{"compound": "Y3MgN", "space_group": "Pm-3m", "method": "r2SCAN", "volume-normalised absorption cross-section of a small spherical particle in water over 400–700 nm [μm²/μm³]": 16, "volume-normalised absorption cross-section of a small spherical particle in water over 700–1350 nm [μm²/μm³]": 7.2}
{"compound": "Mg6NiRh5", "space_group": "Immm", "method": "r2SCAN", "volume-normalised absorption cross-section of a small spherical particle in water over 400–700 nm [μm²/μm³]": 24, "volume-normalised absorption cross-section of a small spherical particle in water over 700–1350 nm [μm²/μm³]": 6.4}
{"compound": "Ti3HfCN3", "space_group": "Pm-3m, no. 221", "method": "r2SCAN", "volume-normalised absorption cross-section of a small spherical particle in water over 400–700 nm [μm²/μm³]": 31, "volume-normalised absorption cross-section of a small spherical particle in water over 700–1350 nm [μm²/μm³]": 5.4}
{"compound": "yttrium iron cobalt silicide (YFeCoSi2)", "space_group": "I-4m2, no. 119", "method": "r2SCAN", "volume-normalised absorption cross-section of a small spherical particle in water over 400–700 nm [μm²/μm³]": 17, "volume-normalised absorption cross-section of a small spherical particle in water over 700–1350 nm [μm²/μm³]": 7.5}
{"compound": "potassium protactinium tungsten oxide (K2PaWO6)", "space_group": "Fm-3m, no. 225", "method": "r2SCAN", "volume-normalised absorption cross-section of a small spherical particle in water over 400–700 nm [μm²/μm³]": 4.6, "volume-normalised absorption cross-section of a small spherical particle in water over 700–1350 nm [μm²/μm³]": 9.1}
{"compound": "Hf-Ti-Mo-Rh compound HfTiMoRh", "space_group": "F-43m, no. 216", "method": "r2SCAN", "volume-normalised absorption cross-section of a small spherical particle in water over 400–700 nm [μm²/μm³]": 9.4, "volume-normalised absorption cross-section of a small spherical particle in water over 700–1350 nm [μm²/μm³]": 4.1}
{"compound": "GdMnB4", "space_group": "Pbam", "method": "r2SCAN", "volume-normalised absorption cross-section of a small spherical particle in water over 400–700 nm [μm²/μm³]": 13, "volume-normalised absorption cross-section of a small spherical particle in water over 700–1350 nm [μm²/μm³]": 5.1}
{"compound": "rhodium silicide (Rh3Si2)", "space_group": "P-3m1, no. 164", "method": "r2SCAN", "volume-normalised absorption cross-section of a small spherical particle in water over 400–700 nm [μm²/μm³]": 16, "volume-normalised absorption cross-section of a small spherical particle in water over 700–1350 nm [μm²/μm³]": 6.9}
{"compound": "Sr-Au-Zn-Sn compound Sr2Au6ZnSn", "space_group": "C2/m, no. 12", "method": "r2SCAN", "volume-normalised absorption cross-section of a small spherical particle in water over 400–700 nm [μm²/μm³]": 25, "volume-normalised absorption cross-section of a small spherical particle in water over 700–1350 nm [μm²/μm³]": 4.1}
{"compound": "lanthanum rhodium copper germanide (La2RhCuGe2)", "space_group": "P-6m2, no. 187", "method": "r2SCAN", "volume-normalised absorption cross-section of a small spherical particle in water over 400–700 nm [μm²/μm³]": 21, "volume-normalised absorption cross-section of a small spherical particle in water over 700–1350 nm [μm²/μm³]": 5.3}
{"compound": "Nb-Cr-Mn compound Nb2CrMn3", "space_group": "R-3m, no. 166", "method": "r2SCAN", "volume-normalised absorption cross-section of a small spherical particle in water over 400–700 nm [μm²/μm³]": 9.8, "volume-normalised absorption cross-section of a small spherical particle in water over 700–1350 nm [μm²/μm³]": 3.5}
{"compound": "Hf4SiC2", "space_group": "Cmcm, no. 63", "method": "r2SCAN", "volume-normalised absorption cross-section of a small spherical particle in water over 400–700 nm [μm²/μm³]": 13, "volume-normalised absorption cross-section of a small spherical particle in water over 700–1350 nm [μm²/μm³]": 6.7}